| formula | case | functional | remark | NQCC C_Q for ¹⁷O [MHz] |
|---|---|---|---|---|
| amorphous InGaZnO4 | O atom (bonded to 1 In, 1 Ga and 1 Zn; to 1 In, 1 Ga and 2 Zn without the defect; 3.15 Å from the defect) at interstitial H (charge -1; as a hydroxyl; nearest metals Zn at 2.4 Å, Zn at 2.4 Å, Zn at 2.4 Å, Zn at 2.9 Å and Zn at 3.0 Å) | HSE06 on r²SCAN geometries | such values missed their lab check; a learned potential made the glass; metals trap two of the electrons, and in HSE06 such forms are almost never as stable as charge +1; includes a lasting rearrangement of the glass | 5.08 |